Calculations on a Zn atom (neighbours O at 1.98, 2.00 and 2.01 Å; H at 1.65 Å; nearest metal Zn at 2.66 Å; 1.65 Å from the defect) at an O vacancy holding one H (charge +1; as H on metal; the missing O was bonded to 1 Ga and 3 Zn; nearest metals Zn at 1.8 Å, Zn at 1.9 Å, Zn at 2.6 Å, Ga at 3.0 Å and In at 3.4 Å) in amorphous InGaZnO4 with DFT (r2SCAN) (remark: not checked against measurements; a learned potential made the glass; without the cell's charged background, about 0.2 eV higher per unit of positive charge; with the core hole its sign may differ) yield an initial-state Zn 1s binding energy relative to the average for zinc in the defect-free film of 0.81 eV and a Zn 1s binding energy shift without final-state effects, relative to the same atom in the absence of the defect of 0.62 eV.